Calculated properties

HSE gives cubic Mn2CoGe in F-43m (at 16 GPa) (remark: doubtful: the run may have ended in a false, metastable or unconverged electronic or spin state) an atomic volume of 12.3 Å^3/atom.

HSE predicts that orthorhombic Ti5Zn3 in Cmmm has an electronic density of states near the Fermi level (within about 0.2 eV) of 0.572 states/eV per atom.

N12 predicts that orthorhombic Au3InSb2 in Cmcm (+2% uniaxial strain along [100], other dimensions held) has a reflectivity at 589 nm of 77.51 %, a refractive index at a wavelength of 589 nm of 1.776, a k (589 nm) of 4.887, a refractive index at a wavelength of 193 nm of 0.873 and a k (193 nm) of 1.776.

SOGGA predicts that monoclinic In6N3As2Sb in Cm has an electronic density of states near the Fermi level (within about 0.4 eV) of 0.110 states/eV per atom.

evGW@r2SCAN gives Cd2Hg3S3Se2 in Imm2 a calculated Eg^dir of 0.465 eV.

MACE-MPA-0 (machine-learned potential) gives hexagonal Pd5Pt in P-62m a minimum optical phonon frequency ω_min at the Γ point (imaginary modes negative) of 62.39 cm⁻¹.

r²SCAN predicts that cubic Mn6FeInO2 in Fm-3m has a unit cell dimension a of 8.199 Å, a theoretical density of 6.415 g/cm3, an average nearest-neighbour interatomic distance of 2.220 Å, a shortest In–X distance (X in the first shell) of 2.899 Å and a first-shell In bond distance (max.) of 2.899 Å.

MACE-MPA-0 (machine-learned potential) gives In7Te in Fm-3m (+1.5% uniaxial strain along [110], other dimensions held) a strain energy per atom of 0.710 meV atom⁻¹ and a uniaxial stress (tension positive) of 0.533 GPa.

GGA-PBEsol gives SrPtO3 in P6322 (on the lattice of CaPtO3) a directional harmonic mean hole mass ⟨1/mh*⟩⁻¹ of 1.856 m0.

MACE-MPA-0 (machine-learned potential) predicts that hexagonal Nb2AlN in P63/mmc (-1.2% biaxial strain in the (10-10) plane) has a strain energy per atom of 2.862 meV atom⁻¹ and an average in-plane normal stress (+ tensile, − compressive) of -2.792 GPa.

RPA@r2SCAN predicts that tetragonal Ti2VAu in P4/mmm has a formation enthalpy of -0.23 eV per atom.

optPBE-vdW gives LaAuO2 in P2/c a directional harmonic mean hole mass ⟨1/mh*⟩⁻¹ of 0.533 m0.

PET-OMAD-S (machine-learned potential) predicts that monoclinic Au2AgCu2Sn2 in C2/m has an isotropic shear modulus μ (Hill approximation) of 14.00 GPa, a modulus of elasticity (Hill average) of 40.15 GPa, a Poisson's ratio (Hill) of 0.434, a longitudinal acoustic velocity (polycrystalline average) of 3.218 km s⁻¹, a speed of sound (shear waves, polycrystal) of 1.100 km s⁻¹ and a θD from elastic constants of 142.7 K.

GGA-PBEsol gives rhombohedral Ga6AlAsSb6 in R3m (at 4 GPa) an atomic volume of 26.1 Å^3/atom.

PET-OMat-S (machine-learned potential) gives tetragonal Zr3HfCN3 in P4/mmm an atomic volume of 12.2 Å^3/atom.

PET-OMat-S (machine-learned potential) gives orthorhombic SrTi2O4 in Cmcm an atomic volume of 11.6 Å^3/atom.